At the r2SCAN+SOC level, electrons in Ca2Ga2SiO6(OH)2 in I-42m shows a S at carrier concentration 1e+18 cm⁻³ and T = 600 K of -484 uV/K, a S at carrier concentration 1e+19 cm⁻³ and T = 600 K of -289 uV/K and a S at carrier concentration 1e+20 cm⁻³ and T = 600 K of -118 uV/K.

At the r2SCAN+SOC level, conduction-band electrons in pyrochlore In2O7Pt2 shows a S at carrier concentration 1e+18 cm⁻³ and T = 600 K of -820 uV/K, a S at carrier concentration 1e+19 cm⁻³ and T = 600 K of -622 uV/K, a S at carrier concentration 1e+20 cm⁻³ and T = 600 K of -428 uV/K and a S at carrier concentration 1e+21 cm⁻³ and T = 600 K of -250 uV/K.

According to r2SCAN+SOC, holes in SrCu4As2 in R-3m (remark: The undoped crystal's own electrons and holes change the coefficient by 10 μV/K or more up to 10²¹ per cm³ at 300 K, up to 10²¹ at 600 K and up to 10²¹ at 900 K, and the second set's often at heavier doping and lower temperature too. Those values, of which some even have their sign reversed, hang on the overlap, and on giving electrons and holes the same relaxation time. r2SCAN can close a real gap. HSE06 gives these bands no gap) has a S at carrier concentration 1e+18 cm⁻³ and T = 600 K of -19 uV/K, a S at carrier concentration 1e+19 cm⁻³ and T = 600 K of -19 uV/K, a S at carrier concentration 1e+20 cm⁻³ and T = 600 K of -19 uV/K and a S at carrier concentration 1e+21 cm⁻³ and T = 600 K of -13 uV/K.

At the HSE06 level, valence-band holes in L12 Al3Ho shows a S at carrier concentration 1e+18 cm⁻³ and T = 600 K of 0 uV/K, a S at carrier concentration 1e+19 cm⁻³ and T = 600 K of 0 uV/K, a S at carrier concentration 1e+20 cm⁻³ and T = 600 K of 0 uV/K and a S at carrier concentration 1e+21 cm⁻³ and T = 600 K of 0 uV/K.

According to HSE06+SOC, valence-band holes in AlBaFO4Sr2 in I4/mcm has a S at carrier concentration 1e+18 cm⁻³ and T = 600 K of 749 uV/K, a S at carrier concentration 1e+19 cm⁻³ and T = 600 K of 551 uV/K, a S at carrier concentration 1e+20 cm⁻³ and T = 600 K of 353 uV/K and a S at carrier concentration 1e+21 cm⁻³ and T = 600 K of 163 uV/K.

According to r2SCAN+SOC, conduction-band electrons in β′-As2Te3 (remark: The undoped crystal's own electrons and holes change the coefficient by 10 μV/K or more up to 10¹⁹ per cm³ at 600 K and up to 10²⁰ at 900 K, and the second set's often at heavier doping and lower temperature too. Those values hang on the gap, and on giving electrons and holes the same relaxation time. r2SCAN usually makes a gap too narrow. In the DFT code and without spin-orbit coupling, HSE06 gives these bands a gap of 0.62 eV) has a S at carrier concentration 1e+18 cm⁻³ and T = 600 K of -105 uV/K, a S at carrier concentration 1e+19 cm⁻³ and T = 600 K of -298 uV/K, a S at carrier concentration 1e+20 cm⁻³ and T = 600 K of -184 uV/K and a S at carrier concentration 1e+21 cm⁻³ and T = 600 K of -71 uV/K.

According to r2SCAN+SOC, conduction-band electrons in Al3O14Si2Sr3Ta in P321 (remark: The electrons are so heavy that they may hop rather than move in bands, which the calculation assumes) has a S at carrier concentration 1e+18 cm⁻³ and T = 600 K of -790 uV/K, a S at carrier concentration 1e+19 cm⁻³ and T = 600 K of -592 uV/K, a S at carrier concentration 1e+20 cm⁻³ and T = 600 K of -392 uV/K and a S at carrier concentration 1e+21 cm⁻³ and T = 600 K of -185 uV/K.

According to r2SCAN+SOC, conduction-band electrons in beta-BHO2 has a S at carrier concentration 1e+18 cm⁻³ and T = 600 K of -514 uV/K, a S at carrier concentration 1e+19 cm⁻³ and T = 600 K of -318 uV/K, a S at carrier concentration 1e+20 cm⁻³ and T = 600 K of -142 uV/K and a S at carrier concentration 1e+21 cm⁻³ and T = 600 K of -61 uV/K.

At the r2SCAN+SOC level, valence-band holes in beta-Ge2Mo (remark: The undoped crystal's own electrons and holes change the coefficient by 10 μV/K or more up to 10²⁰ per cm³ at 300 K, up to 10²¹ at 600 K and up to 10²¹ at 900 K, and the second set's often at heavier doping and lower temperature too. Those values, of which some even have their sign reversed, hang on the overlap, and on giving electrons and holes the same relaxation time. HSE06 gives these bands no gap) shows a S at carrier concentration 1e+18 cm⁻³ and T = 600 K of -26 uV/K, a S at carrier concentration 1e+19 cm⁻³ and T = 600 K of -26 uV/K, a S at carrier concentration 1e+20 cm⁻³ and T = 600 K of -22 uV/K and a S at carrier concentration 1e+21 cm⁻³ and T = 600 K of 17 uV/K.

At the HSE06+SOC level, electrons in Al8SbAs7 in F-43m shows a S at carrier concentration 1e+18 cm⁻³ and T = 600 K of -423 uV/K, a S at carrier concentration 1e+19 cm⁻³ and T = 600 K of -234 uV/K and a S at carrier concentration 1e+20 cm⁻³ and T = 600 K of -107 uV/K.

At the HSE06+SOC level, valence-band holes in Ca2O7S2 in P-1 (remark: The holes are so heavy that they may hop rather than move in bands, which the calculation assumes) shows a S at carrier concentration 1e+18 cm⁻³ and T = 600 K of 753 uV/K, a S at carrier concentration 1e+19 cm⁻³ and T = 600 K of 554 uV/K, a S at carrier concentration 1e+20 cm⁻³ and T = 600 K of 356 uV/K and a S at carrier concentration 1e+21 cm⁻³ and T = 600 K of 159 uV/K.

According to r2SCAN+SOC, electrons in LaAu3Sc4O12 in Im-3 has a S at carrier concentration 1e+18 cm⁻³ and T = 600 K of -735 uV/K, a S at carrier concentration 1e+19 cm⁻³ and T = 600 K of -537 uV/K, a S at carrier concentration 1e+20 cm⁻³ and T = 600 K of -340 uV/K and a S at carrier concentration 1e+21 cm⁻³ and T = 600 K of -159 uV/K.

At the HSE06+SOC level, holes in Lu2MoO6 in C2/c shows a S at carrier concentration 1e+18 cm⁻³ and T = 600 K of 685 uV/K, a S at carrier concentration 1e+19 cm⁻³ and T = 600 K of 486 uV/K, a S at carrier concentration 1e+20 cm⁻³ and T = 600 K of 286 uV/K and a S at carrier concentration 1e+21 cm⁻³ and T = 600 K of 74 uV/K.

According to r2SCAN+SOC, electrons in LaZn2PN4 in I-42m has a S at carrier concentration 1e+18 cm⁻³ and T = 600 K of -445 uV/K, a S at carrier concentration 1e+19 cm⁻³ and T = 600 K of -252 uV/K and a S at carrier concentration 1e+20 cm⁻³ and T = 600 K of -95 uV/K.

At the HSE06+SOC level, electrons in La3TaO7 in P-1 shows a S at carrier concentration 1e+18 cm⁻³ and T = 600 K of -700 uV/K, a S at carrier concentration 1e+19 cm⁻³ and T = 600 K of -501 uV/K, a S at carrier concentration 1e+20 cm⁻³ and T = 600 K of -303 uV/K and a S at carrier concentration 1e+21 cm⁻³ and T = 600 K of -112 uV/K.

At the r2SCAN+SOC level, valence-band holes in F2H4N2Sn in C2/m shows a S at carrier concentration 1e+18 cm⁻³ and T = 600 K of 752 uV/K, a S at carrier concentration 1e+19 cm⁻³ and T = 600 K of 554 uV/K, a S at carrier concentration 1e+20 cm⁻³ and T = 600 K of 355 uV/K and a S at carrier concentration 1e+21 cm⁻³ and T = 600 K of 155 uV/K.